RbAgSiBr6 in P312; DFT (LDA) (remark: doubtful); harmonic average of the effective mass of holes over crystal directions: 2.511 m0